Mo₁₅Ta (Pm3̄m), neutral antisite Ta on the Mo sublattice (site 1 of 4), 32 atoms/cell by DFT (LDA) -> density of states within about 0.4 eV of the Fermi level 0.583 states/eV per atom
MnBaAs₂O₈ (100) (C2/m), 8.1 Å thin film by DFT-HSE06 (remark: not the ground state) -> surface energy 1.4 J/m2
CuCa₃N₂O (110) (P4/mmm), 9.8 Å thin film by DFT-r2SCAN -> density of states within about 0.2 eV of the Fermi level 0.600 states/eV per atom
Mo2OsTe4 (P-1) by mBEEF (remark: doubtful: it includes the strain energy of another functional's geometry) -> energy of formation -0.3 eV/atom
AgAuTa (110) (P4/nmm), 4.0 Å thin film by r²SCAN+SOC -> density of states within about 0.2 eV of the Fermi level 0.574 states/eV per atom
Mg7NiO8 (P4/mmm), neutral O vacancy (site 3 of 4), 32-atom cell by PBEsol+DMFT -> largest lasting moment of a d shell in the paramagnet 1.890 μB, largest instantaneous moment of a d shell 1.919 μB
Pt₂Co₅ (001) (C2/m), 11.4 Å thin film by N12 (remark: doubtful: it includes the strain energy of another functional's geometry) -> surface energy 2.4 J/m2
Ni₂Fe₃Mn₂ (100) (C2/m), 4.9 Å thin film by DFT-HSE06 (remark: not the ground state; doubtful) -> work function 4.3 eV
Bi₂Nb₉S₁₆ (C2/m), distant pair by r²SCAN+D3(BJ) -> density of states within about 0.4 eV of the Fermi level 0.476 states/eV per atom, interaction energy of the pair (negative for attraction) 0.135 eV
AlGa₂Co₃ (P4/mmm) by PET-OMat-S (machine-learned potential) -> volume 12 Å³/atom
Mg₂BN₂Br (001) (C2/c), 12.2 Å thin film by LAK -> ionization energy 6.1 eV
CeCs₂I₅Br (Cm) by DFT-PBEsol -> energy of formation -1.6 eV/atom